Simulation summary

With DFT (LDA), we obtain for PbGeTe4 (space group I422, no. 97) a lowest zone-centre optic mode frequency (negative when imaginary) of -90.85 cm⁻¹.